Computed values

a-Ga₂O₃, O atom (bonded to 3 Ga at 1.82 to 1.94 Å), sample 7, generated by quenching, no defect introduced / HSE06 on r²SCAN geometries (remark: such values missed their lab check; a learned potential made the glass) / nuclear quadrupole coupling constant C_Q of ¹⁷O: 5.53 MHz